Compound, System, Method, Remark, Binding energy (positive if bound) relative to 2 separate atoms of interstitial F 4.6 Å into the orthorhombic HfO2 (Fermi level at the VBM of orthorhombic HfO2) [eV], Binding energy (positive if bound) relative to 2 separate atoms of interstitial F 4.6 Å into the orthorhombic HfO2 (Fermi level at mid-gap of orthorhombic HfO2) [eV]
V_O–2F complex near the o-HfO2(100)/a-SiO2 interface, 0.7 Å into the orthorhombic HfO2 from interface 1, HSE06, one site in one model; a lower state of another sort isn't counted; includes a wider rearrangement of the stack; not checked against measurements, 7.44, 3.98